{"compound": "Cl/Si(100)-(2×1) at 1 ML, one Cl on every dimer atom, with 3.4 per nm² of the Cl exchanged for F", "system": "one impact of a neutral 25 eV Ar atom, impinging along the normal, aimed 0.1 Å from the highest Si, with the line 0.58 Å from an F atom 1.5 Å over the top and 0.10 Å from an Si atom in the top level, surface at 0 K, depths below the host's highest atom (above it negative)", "method": "r²SCAN molecular dynamics", "remark": "one trajectory, not a mean", "E_k(projectile) at t = 1.2 fs [eV]": 25.02, "E_k(projectile) at t = 7.1 fs [eV]": 24.89, "E_k(projectile) at t = 13.1 fs [eV]": 23.18, "E_k(projectile) at t = 19.7 fs [eV]": 13.83, "E_k(projectile) at t = 21.3 fs [eV]": 11.15, "E_k(projectile) at t = 30.3 fs [eV]": 5.85}
{"compound": "α-cristobalite SiO₂(101) with 4.9 single silanols per nm², after adding 4.9 HCl per nm²", "system": "one impact of a neutral 25 eV Ar atom, normal incidence, impact parameter 1.69 Å to H (0.7 Å above the top) and 1.79 Å to O (at the top), slab at 0 K, depths below the host's highest atom, negative above it", "method": "r²SCAN molecular dynamics", "remark": "one trajectory, not a mean", "E_k(projectile) at t = 1.2 fs [eV]": 25.01, "E_k(projectile) at t = 7.1 fs [eV]": 24.95, "E_k(projectile) at t = 13 fs [eV]": 24.81, "E_k(projectile) at t = 18.9 fs [eV]": 24.58, "E_k(projectile) at t = 24.9 fs [eV]": 24.36, "E_k(projectile) at t = 30.9 fs [eV]": 23.83}
{"compound": "pristine (1̄11) facet of m-HfO₂", "system": "one impact of a neutral 25 eV Ne atom, normal impact, in-plane distance from the aim point 0.80 Å for O (depth 1.2 Å) and 1.59 Å for Hf (depth 1.2 Å), sample at 0 K, depths referenced to the topmost host atom, negative outward", "method": "r²SCAN molecular dynamics", "remark": "one trajectory, not a mean", "E_k(projectile) at t = 27.1 fs [eV]": 4.84, "E_k(projectile) at t = 35.6 fs [eV]": 4.77, "E_k(projectile) at t = 68 fs [eV]": 2.03, "E_k(projectile) at t = 100.6 fs [eV]": 1.04, "E_k(projectile) at t = 127.2 fs [eV]": 0.22, "E_k(projectile) at t = 211.2 fs [eV]": 0.10}
{"compound": "rearranged NH₂/NH-functionalized a-Si₃N₄ surface", "system": "one impact of a neutral 5 eV Cl atom, normal impact, in-plane distance from the aim point 1.12 Å for N (depth 4.2 Å) and 0.41 Å for Si (depth 5.2 Å), sample at 0 K, depths referenced to the topmost host atom, negative outward", "method": "r²SCAN molecular dynamics", "remark": "one trajectory, not a mean; a learned potential made the glass", "E_k(projectile) at t = 74.8 fs [eV]": 2.76, "E_k(projectile) at t = 85.3 fs [eV]": 1.24, "E_k(projectile) at t = 131.8 fs [eV]": 1.11, "E_k(projectile) at t = 182.8 fs [eV]": 1.22, "E_k(projectile) at t = 253.3 fs [eV]": 1.04, "E_k(projectile) at t = 310.3 fs [eV]": 0.67}